Simulation summary

## individual Ga atom on a free-standing 1H-TaS2 membrane with a single-atom Ta vacancy
rev-vdW-DF2 results
remark: not checked against measurements; a trap on the path costs more to leave
penetration barrier through the sheet from the landing site: 0.08 eV

## one Rh atom on a free-standing octahedral (1T) SnS2 monolayer missing one S atom from its upper face
RPBE on r2SCAN+rVV10 geometries results
remark: not checked against measurements; a trap on the path costs more to leave; from below, a trap on the path costs more to leave
top-to-bottom penetration barrier (E_b) from the as-landed adsorbed state: 1.55 eV
permeation barrier through the sheet from the lower side, relative to the adsorption site where the atom lands: 1.42 eV

## isolated Hf atom on defective free-standing ML 1H-WSe2 (one V_Se, upper Se sublayer)
r2SCAN+rVV10 results
remark: not checked against measurements; from below, a trap on the path costs more to leave; assumes that the spin changes freely; leaving the opening costs more
top-to-bottom penetration barrier (E_b) from the as-landed adsorbed state: 4.54 eV
permeation barrier through the sheet from the lower side, relative to the adsorption site where the atom lands: 0.28 eV

## one Hf atom on a free-standing graphene monolayer with a divacancy and 4 substitutional N at its rim
RPBE on r2SCAN+rVV10 geometries results
remark: not checked against measurements; leaving the opening costs more
penetration barrier through the sheet from the landing site: 1.43 eV

## single Y atom on suspended 1H-MoS2 monolayer with a 21.8° 5-7 tilt grain boundary having Mo-Mo bonds
r2SCAN+rVV10 results
remark: not checked against measurements
penetration barrier through the sheet from the landing site: 4.26 eV

## one indium atom on an unsupported, defect-free monolayer of 1T-HfS2
RPBE on r2SCAN+rVV10 geometries results
remark: not checked against measurements; may not be converged
penetration barrier through the sheet from the landing site: 5.42 eV

## one Zn atom on free-standing monolayer 1T-HfS2 with two S vacancies, one in each face and as close as they can be
RPBE on r2SCAN+rVV10 geometries results
remark: not checked against measurements
penetration barrier through the sheet from the landing site: 1.10 eV

## Pd adatom on a free-standing 1T-HfS2 monolayer with a nearest-neighbour S divacancy across the layer, one vacancy in the top and one in the bottom face
rev-vdW-DF2 on r2SCAN+rVV10 geometries results
remark: not checked against measurements; leaving the opening costs more
penetration barrier through the sheet from the landing site: 1.31 eV

## isolated Ni atom on defective free-standing ML 1H-WSe2 (one V_Se, upper Se sublayer)
RPBE on r2SCAN+rVV10 geometries results
remark: not checked against measurements; the path crosses beside the opening
top-to-bottom penetration barrier (E_b) from the as-landed adsorbed state: 3.13 eV
permeation barrier through the sheet from the lower side, relative to the adsorption site where the atom lands: 1.47 eV

## Mo (single atom) / free-standing pristine 1L 1H-WS2
RPBE on r2SCAN+rVV10 geometries results
remark: not checked against measurements; assumes that the spin changes freely
penetration barrier through the sheet from the landing site: 3.23 eV

## one Ga atom on free-standing graphene with a four-atom hole (one C and its three neighbours)
HSE06+rVV10 on r2SCAN+rVV10 geometries results
remark: not checked against measurements
penetration barrier through the sheet from the landing site: 1.89 eV

## isolated Sc atom on defective free-standing ML 1H-WSe2 (one V_Se, upper Se sublayer)
HSE06+rVV10 on r2SCAN+rVV10 geometries results
remark: not checked against measurements
top-to-bottom penetration barrier (E_b) from the as-landed adsorbed state: 4.25 eV
permeation barrier through the sheet from the lower side, relative to the adsorption site where the atom lands: 1.33 eV

## one tungsten atom on free-standing monolayer 1H-MoSe2 with a vacancy of one molybdenum and three of its selenium neighbours (cut from the upper face)
RPBE on r2SCAN+rVV10 geometries results
remark: not checked against measurements; assumes that the spin changes freely; leaving the opening costs more
top-to-bottom penetration barrier (E_b) from the as-landed adsorbed state: 2.33 eV
permeation barrier through the sheet from the lower side, relative to the adsorption site where the atom lands: 2.69 eV

## one In atom on free-standing monolayer 1H-WSe2 with two neighbouring Se vacancies in the upper face
rev-vdW-DF2 on r2SCAN+rVV10 geometries results
remark: not checked against measurements
top-to-bottom penetration barrier (E_b) from the as-landed adsorbed state: 4.69 eV
permeation barrier through the sheet from the lower side, relative to the adsorption site where the atom lands: 3.95 eV

## one Pb atom on suspended single-layer 1H-TaS2 with two vertically aligned S vacancies, one per face
RPBE on rev-vdW-DF2 geometries results
remark: not checked against measurements
penetration barrier through the sheet from the landing site: 2.98 eV

## Au adatom on a free-standing 1T-PtSe2 monolayer with a nearest-neighbour Se divacancy across the layer, one vacancy in the top and one in the bottom face
RPBE on r2SCAN+rVV10 geometries results
remark: not checked against measurements; leaving the opening costs more
penetration barrier through the sheet from the landing site: 1.95 eV

## Rh single atom on free-standing 1L h-BN with a four-atom vacancy cluster (one N plus three neighbours) terminated by 6 H, one per rim atom
HSE06+rVV10 on r2SCAN+rVV10 geometries results
remark: not checked against measurements
penetration barrier through the sheet from the landing site: 0.54 eV
E_b for penetration through the sheet, from the most stable site: 0.59 eV

## lone niobium (Nb) atom on free-standing monolayer h-BN with a six-atom vacancy (one ring) singly H-terminated at each of 6 rim atoms
r2SCAN+rVV10 results
remark: not checked against measurements
penetration barrier through the sheet from the landing site: 0.35 eV
E_b for penetration through the sheet, from the most stable site: 0.51 eV

## one Ru atom on free-standing pristine monolayer h-BN, at 6% biaxial tension
RPBE on r2SCAN+rVV10 geometries results
remark: not checked against measurements
penetration barrier through the sheet from the landing site: 3.56 eV

## Rh adatom on freestanding perfect graphene, biaxially stretched by 6%
HSE06+rVV10 on r2SCAN+rVV10 geometries results
remark: not checked against measurements
penetration barrier through the sheet from the landing site: 3.92 eV

## one Pd atom on free-standing pristine monolayer 1H-WSe2, at 6% biaxial tension
RPBE on r2SCAN+rVV10 geometries results
remark: not checked against measurements; assumes that the spin changes freely
penetration barrier through the sheet from the landing site: 1.91 eV

## one antimony atom on an unsupported, defect-free monolayer of 1T-SnS2
r2SCAN+rVV10 results
remark: not checked against measurements
penetration barrier through the sheet from the landing site: 3.16 eV
E_b for penetration through the sheet, from the most stable site: 3.27 eV

## one Zn atom on free-standing monolayer 1H-MoS2 with one S vacancy in the upper face
RPBE on r2SCAN+rVV10 geometries results
remark: not checked against measurements; assumes that the spin changes freely
top-to-bottom penetration barrier (E_b) from the as-landed adsorbed state: 4.92 eV
permeation barrier through the sheet from the lower side, relative to the adsorption site where the atom lands: 4.77 eV

## one Na atom on a free-standing octahedral (1T) SnS2 monolayer missing one S atom from its upper face
HSE06+rVV10 on r2SCAN+rVV10 geometries results
remark: not checked against measurements; a trap on the path costs more to leave
top-to-bottom penetration barrier (E_b) from the as-landed adsorbed state: 1.63 eV
permeation barrier through the sheet from the lower side, relative to the adsorption site where the atom lands: 2.15 eV